Computed values

| compound | case | theory | remark | total formation energy of the relaxed residual defects [eV] |
|---|---|---|---|---|
| SiO2 | PKA on the Si sublattice, α-quartz structure, PKA coordinated by 4 O, 180-atom supercell, T = 0 K, recoil directed toward a bonded neighbor ~3° off that bond axis, 3° from the direction to a bonded atom and 109° from the c axis, impact parameter 0.1 Å to the O atom 1.6 Å ahead, single trajectory at a PKA energy of 29.7 eV | DFT (r2SCAN) | not checked against measurements | 9.00 |